Computed values

| Compound | Symmetry | System | Functional | Tensile surface stress averaged over directions [N/m] |
|---|---|---|---|---|
| ErCd3 | Cmcm | (110) surface, ending in Cd over Cd and Cd | r2SCAN | 0.7 |
| L12 TaIr3 | - | (100) surface, top layer a half-occupied layer of Ir, then TaIr | r2SCAN | 2.5 |
| LaZn2Al2 | I4/mmm | (101) surface, top layer Zn, then Al | r2SCAN | 1.1 |
| CuSbF6 | Fm-3m | (110) surface, ending in 2 F over CuSbF2 | r2SCAN | 0.6 |
| NaYbS2 | R-3m | (0001) surface, top layer a half-occupied layer of Na, then S | r2SCAN | -0.4 |
| Cr3B2 | P4/mbm | (100) surface, top layer a half-occupied layer of Cr, then B | r2SCAN | 2.2 |
| SrRhTeO6 | P312 | (0001) surface, top layer a half-occupied layer of Sr, then 3 O | r2SCAN | -1.0 |
| Ca2PdPt3Ge4 | P-4m2 | (112) surface, ending in PtGe over Ca2PdPtGe2 | r2SCAN | 1.2 |
| BaMg2Pt2 | I4/mmm | (101) surface, top layer a half-occupied layer of Ba, then Mg | r2SCAN | 0.9 |
| Zr3N | Cmme | (100) surface, top layer Zr3N, then Zr3N | r2SCAN | 2.5 |
| BaCaZnP2 | Cmc21 | (100) surface, top layer BaCaZnP2, then BaCaZnP2 | r²SCAN+rVV10 | 0.1 |
| BaGa2Sb2 | Pnma | (011) surface, top layer Sb, then Ga | r²SCAN+rVV10 | 1.1 |
| Y6AsP2Te3 | C2/m | (131) surface, top layer 3 Y, then AsP2Te3 | r²SCAN+rVV10 | 1.3 |
| Y3Ga9Al2 | Immm | (011) surface, ending in half a plane of Ga over Ga and Y | r2SCAN | 1.6 |
| thallium lead triiodide | Cmcm | (010) surface, top layer a half-occupied layer of Tl, then 2 I | r²SCAN+rVV10 | -0.2 |
| AgIn2AsS2 | I-4m2 | (001) surface, top layer a half-occupied layer of Ag, then S | r²SCAN+rVV10 | 0.1 |